Calculated properties

[r2SCAN+rVV10] orthorhombic Zn5Te4S in Imm2: one-dimensional r.m.s. amplitude of vibration of zinc atoms at 0 K = 0.049 Å, one-dimensional r.m.s. amplitude of vibration of tellurium atoms at 0 K = 0.039 Å, one-dimensional r.m.s. amplitude of vibration of sulfur atoms at 0 K = 0.051 Å